DFT results

According to GGA-PBEsol, MgMnTe2 (Cm) (+1.5% uniaxial strain along [001]) has a longest Te bond length in the first coordination shell of 2.814 Å and an average transverse strain of -0.514 %.